Calculated properties

Compound, Theory, Remark, Static dielectric constant
"a-Si0.568N0.432:H (12 at.% H, mass density 2.346 g cm⁻³)", DFT (r2SCAN), a learned potential made the glass, 9.420